Computed values

formula & symmetry & system & theory & result \\
\hline
hexagonal PF3 & P63mc & - & rev-vdW-DF2 & enthalpy of formation -2.38 eV/atom \\
tetragonal AgMgBeAlTe4 & I-4 & - & r²SCAN+rVV10 & enthalpy of formation -0.53 eV/atom \\
rhombohedral NaLiSn2Br3Cl3 & R3 & - & r²SCAN+rVV10 & net magnetization 0.00 μ_B/atom \\
monoclinic Li2Cd3GeTe3Se2S & Cm & - & r²SCAN+rVV10 & shear modulus G 12 GPa; E-modulus 31 GPa \\
triclinic CdZnGe2AsP3 & P1 & - & r²SCAN & density 4.67 g/cm³; energy above the convex hull of competing phases 20 meV/atom; cohesion energy 3.12 eV/atom \\
tetragonal PaMnCSb & P4/nmm & temperature: 300 & HSE06 & HSE06-BTE ratio of four-phonon to total scattering for heat-conducting modes at T = 300 K 7.0 %; phonon mean free path at which the normalized cumulative κL reaches 0.5 (BTE with HSE06, T = 300 K) 18.8 nm \\
monoclinic TiSn9O20 & C2/m & (10-1) surface plane & r²SCAN & ionization energy 7.68 eV \\
rhombohedral K2YScO4 & R-3m & - & r²SCAN & average volume per atom 14.8 Å3/atom \\
orthorhombic K4Pd2TeSe2S & Pmm2 & - & vdW-DF3-opt2 & density 4.22 g/cm³; energy above the convex hull of competing phases 13 meV/atom \\
orthorhombic Tl2S5 & P212121 & - & r²SCAN+rVV10 & calculated Kane parameter Ep for the transition across the lowest direct bandgap 0.03 eV; calculated absorption onset relative to the band gap 0.15 eV \\
orthorhombic Hf2BeB3 & Pmm2 & - & the bands' velocities (r²SCAN, with PBEsol's spin-orbit correction) & plasma energy ħω_p calculated with r2SCAN, including any SOC shift 5.35 eV \\
orthorhombic Ba3TiO5 & Amm2 & (100) surface plane & r²SCAN & surface energy 0.46 J m⁻² \\
trigonal Tl4PbBi3 & P3m1 & - & phonons alone in r²SCAN, at 300 K & electron mean free path λ at 300 K (r2SCAN) 2.2 nm \\
monoclinic Nd2O2(SO4) & C2/c & (101) surface plane & r²SCAN+rVV10 & surface energy 0.97 J m⁻² \\
Zr2RhIr3Zn2 & Pn-3m & - & Meep, on r²SCAN & 365 nm extinction ratio as a wire-grid polarizer 41.7 dB; wire grid polarizer transmission (365 nm) 62 % \\
rhombohedral NiCoO3 & R-3 & - & r²SCAN+U & shear modulus G 105 GPa; E-modulus 272 GPa \\
orthorhombic Mo3O7F2 & Amm2 & wavelength: 555, thickness: 200 & r²SCAN & reflectance contrast between polarisations at 555 nm 11 points \\
wurtzite GeC & P63mc & - & r²SCAN & bulk modulus 190 GPa \\
orthorhombic HfTa2ReOsB2 & Amm2 & (015) surface plane & r²SCAN & surface energy 3.26 J m⁻² \\
SrCaMg4BiSb3 & P21/m & - & r²SCAN & net magnetization 0.00 μ_B/atom \\
orthorhombic GaBi & Pbcm & - & r²SCAN+rVV10 & enthalpy of formation 0.03 eV/atom \\
tetragonal MgCu2HgSn2 & P-4m2 & - & r²SCAN & shear modulus G 32 GPa; E-modulus 83 GPa \\
monoclinic Ti2NbO & P21 & - & r²SCAN+rVV10 & bulk modulus 189 GPa \\
tetragonal ScRh2In & I4/mmm & - & r²SCAN & shear modulus G 71 GPa; E-modulus 186 GPa \\
trigonal K2BaS2 & P-3m1 & (0001) surface plane & r²SCAN & ionization energy 2.70 eV \\
rhombohedral Ti4GeB4N & R-3m & - & PBEsol & density 5.30 g/cm³; energy above the convex hull of competing phases 34 meV/atom; Fermi-level density of states 0.20 per eV per atom \\
orthorhombic Cs2CdSn & Cmcm & - & r²SCAN+rVV10 & enthalpy of formation -0.31 eV/atom \\
C15 LaMg2 & Fd-3m & - & r²SCAN & r2SCAN logarithmically averaged phonon energy ħω_log 8.6 meV; clean-limit London penetration depth (r2SCAN) 72 nm; ξ_clean (r²SCAN) 381 nm; relative spread of the superconducting gap Δk across the Fermi surface in r2SCAN 30 %; λ⟨ω²⟩ 80 meV² \\
hexagonal Ga2PSe & P63mc & - & r²SCAN+rVV10 & net magnetization 0.00 μ_B/atom \\
La2MgSiO6 & R-3 & - & PBEsol & enthalpy of formation -3.25 eV/atom \\
rhombohedral GaAlSe3 & R3m & - & r²SCAN+rVV10 & shear modulus G 25 GPa; E-modulus 62 GPa \\
Be2SiS4 & I-4 & temperature: 300 & r²SCAN & κL,c(300 K) from DFT (r2SCAN) + phonon BTE 31.40 W/m-K \\